* silicon (100) (clean p(2×2) buckled-dimer starting surface, added chlorine coverage 10.2 nm⁻²), one impact of a neutral 35 eV Ar atom, polar angle 0°, aim offset 0.1 Å from the middle of the largest open gap between the top atoms, incoming line 0.29 Å from Cl (1.1 Å below top) and 0.60 Å from Si (3.0 Å below top), 0 K substrate, depths below the host's highest atom, negative above it: r2SCAN molecular dynamics (remark: one trajectory, not a mean) depth coordinate of the projectile at time 1 fs -2.55 Å, depth coordinate of the projectile at time 6 fs -1.90 Å, depth coordinate of the projectile at time 11 fs -1.25 Å, depth coordinate of the projectile at time 16.3 fs -0.61 Å, depth coordinate of the projectile at time 21.5 fs -0.12 Å, depth coordinate of the projectile at time 24.8 fs 0.05 Å
* bare monoclinic HfO2(-111), one impact of a neutral 50 eV Ne atom, incident along the normal, on a line that passes 0.80 Å from O 1.2 Å below the top and 1.59 Å from Hf 1.2 Å below the top, slab at 0 K, depths below the host's highest atom, negative above it: r2SCAN molecular dynamics (remark: one trajectory, not a mean) depth coordinate of the projectile at time 16.7 fs 0.77 Å, depth coordinate of the projectile at time 22.2 fs 1.34 Å, depth coordinate of the projectile at time 93.9 fs 2.93 Å, depth coordinate of the projectile at time 212.1 fs 2.67 Å, depth coordinate of the projectile at time 327.9 fs 3.06 Å, depth coordinate of the projectile at time 513.9 fs 2.67 Å
* rearranged form of amorphous SiO2 with F, one impact of a neutral 50 eV Ar atom, incident at 30° from the normal, on a line that passes 1.24 Å from O 2.6 Å below the top and 1.90 Å from Si 4.0 Å below the top, slab at 0 K, depths below the host's highest atom, negative above it: r2SCAN molecular dynamics (remark: the slab is thin for this impact; one trajectory, not a mean; a learned potential made the glass) depth coordinate of the projectile at time 0.8 fs -1.71 Å, depth coordinate of the projectile at time 5 fs -1.15 Å, depth coordinate of the projectile at time 9.2 fs -0.58 Å, depth coordinate of the projectile at time 13.4 fs -0.02 Å, depth coordinate of the projectile at time 17.6 fs 0.53 Å, depth coordinate of the projectile at time 21.9 fs 1.09 Å
* β-Si3N4(0001), bare and reconstructed, one impact of a neutral 50 eV Ar atom, incident at 75° from the normal, on a line that passes 0.98 Å from N at the top and 1.38 Å from Si 0.6 Å below the top, slab at 0 K, depths below the host's highest atom, negative above it: r2SCAN molecular dynamics (remark: one trajectory, not a mean) depth coordinate of the projectile at time 0.8 fs -3.21 Å, depth coordinate of the projectile at time 5 fs -3.04 Å, depth coordinate of the projectile at time 9.2 fs -2.87 Å, depth coordinate of the projectile at time 13.4 fs -2.71 Å, depth coordinate of the projectile at time 17.6 fs -2.54 Å, depth coordinate of the projectile at time 21.8 fs -2.38 Å